Calculated properties

## Bi3Te2S (space group P-3m1, No. 164), Pt on the Bi site (next to 3 S), substituted fraction x = 1/18
rev-vdW-DF2 results
calculated gap between filled and empty levels: 0.000 eV

## Mn3WO6 (space group R3, No. 146), neutral O-site vacancy (site 2 of 2), calculated in a cell of 40 atoms
DD-RSH-CAM results
calculated gap between filled and empty levels: 1.774 eV
net spin moment of the cell: 20 μB
largest spin moment on one atom: 4.496 μB

## Pb2CdSnS4 (space group Pmm2, No. 25), neutral Sn antisite on the Cd site, calculated in a cell of 32 atoms
HSE06 results
calculated gap between filled and empty levels: 0.156 eV

## In3Ga3SeTe5 (space group Cm, No. 8), neutral Ga-site vacancy (site 3 of 3), calculated in a cell of 36 atoms
rVV10 results
calculated gap between filled and empty levels: 0.000 eV

## chalcopyrite CuInS2 (space group I-42d), Mo substituting for Cu, 12.5% Mo
r2SCAN+rVV10 results
calculated gap between filled and empty levels: 0.000 eV

## PbRu2O6 (space group P-31m, No. 162), neutral O-site vacancy, calculated in a cell of 27 atoms
HSE06 results
remark: doubtful: the cell isn't fully relaxed
calculated gap between filled and empty levels: 0.000 eV

## InCrO2 (space group R-3m)
HSE06 results
calculated gap between filled and empty levels: 0.068 eV
largest spin moment on one atom: 2.899 μB

## CaZnSb2 (space group C2/m, No. 12)
r2SCAN results
calculated gap between filled and empty levels: 0.000 eV

## ordered MoSe0.5Te1.5 (space group P1, No. 1), Cl on the Se site (site 1 of 2), substituted fraction x = 1/4
HSE06 results
calculated gap between filled and empty levels: 0.000 eV
net spin moment of the cell: 1 μB
largest spin moment on one atom: 0.558 μB

## La3NiInSbS6 (space group P1, No. 1), mid pair
PBEsol results
remark: not the ground state
calculated gap between filled and empty levels: 0.061 eV

## hexagonal YInO3 (space group P63cm, No. 185), Ca on the Y site (site 2 of 2), substituted fraction x = 1/6
DD-RSH-CAM results
calculated gap between filled and empty levels: 0.000 eV
net spin moment of the cell: 1 μB
largest spin moment on one atom: 0.146 μB

## As2Se3 (space group C2/m), Re substituting for As (6-fold site), 1 in 12
PBEsol+SOC results
remark: doubtful: the moment doesn't fit the electron count, so bands are partly filled on this k-mesh
calculated gap between filled and empty levels: 0.000 eV

## Ga4NP2As (space group Pm, No. 6), C on the N site, substituted fraction x = 1/4
PBEsol results
calculated gap between filled and empty levels: 0.000 eV

## AgCuZnSnTe4 (space group I-4, No. 82)
HISS results
calculated gap between filled and empty levels: 0.866 eV

## PbSnSTe (space group P-1, No. 2), neutral interstitial H, calculated in a cell of 32 atoms
SOGGA results
calculated gap between filled and empty levels: 0.000 eV

## ordered HgSe0.2Te0.8 (space group Cm, No. 8)
r2SCAN results
calculated gap between filled and empty levels: 0.000 eV

## In7GaAs8 (space group Cmm2), neutral In-on-As antisite (site 1 of 4), 32-atom cell
HSE06 results
calculated gap between filled and empty levels: 0.000 eV

## Ta2S, two-dimensional crystal
PBEsol results
calculated gap between filled and empty levels: 0.000 eV

## Ga2AlPSb2 (space group I-4m2), neutral Ga-on-Sb antisite, 30-atom cell
PBEsol results
calculated gap between filled and empty levels: 0.000 eV

## Sn4Ge4BSi15 (space group Cm)
LDA results
calculated gap between filled and empty levels: 0.000 eV

## CdO (space group I4/mcm, No. 140)
TM results
calculated gap between filled and empty levels: 0.000 eV

## C40 CrSi2 (space group P6222), Ca substituting for Cr, 1 in 9
MS-B86bl results
remark: doubtful: the moment doesn't fit the electron count, so bands are partly filled on this k-mesh
calculated gap between filled and empty levels: 0.000 eV

## ordered WSe1.5Te0.5 (space group P1, No. 1), Sb on the Se site (site 6 of 6), substituted fraction x = 1/12
rVV10 results
calculated gap between filled and empty levels: 0.000 eV

## In3Ga4AsSb6 (space group Cm, No. 8), neutral In-site vacancy (site 1 of 3), calculated in a cell of 42 atoms
r2SCAN+rVV10 results
calculated gap between filled and empty levels: 0.000 eV

## Cd2Zn2Se3Te (space group Pm, No. 6), P on the Se site (site 5 of 6), substituted fraction x = 1/12
LDA results
remark: doubtful: the moment doesn't fit the electron count, so bands are partly filled on this k-mesh
calculated gap between filled and empty levels: 0.000 eV

## YCuSe2 (space group P21/c, No. 14), Zr on the Y site, substituted fraction x = 1/8
HISS results
calculated gap between filled and empty levels: 1.389 eV
net spin moment of the cell: 1 μB
largest spin moment on one atom: 0.702 μB

## Na5GaGe2 (space group P21/m), neutral Ga-on-Na antisite (12-fold site), 32-atom cell
r2SCAN results
calculated gap between filled and empty levels: 0.097 eV

## Sr2As (space group I4/mmm, No. 139)
PBE0 results
calculated gap between filled and empty levels: 0.425 eV

## SrNi2F6 (space group P-31m, No. 162), Cu on the Ni site, substituted fraction x = 1/6
HSE06 results
calculated gap between filled and empty levels: 4.459 eV
net spin moment of the cell: 11 μB
largest spin moment on one atom: 1.799 μB

## Pb7SnS8 (space group P4/mmm, No. 123), P on the S site (site 3 of 4), substituted fraction x = 1/16
LDA results
calculated gap between filled and empty levels: 0.000 eV

## VOF2 (space group Pnn2, No. 34), Mn on the vanadium site, substituted fraction x = 1/8
LDA+U results
calculated gap between filled and empty levels: 0.220 eV

## Cd2Hg2SeTe3 (space group Amm2, No. 38)
r2SCAN+D3(BJ) results
calculated gap between filled and empty levels: 0.074 eV